Simulation summary

[VASP (PBE-TS)] GeH3(CN) model: volume per mole = 50.6 cm³/mol, mass density (ρ) = 2.01 g/cc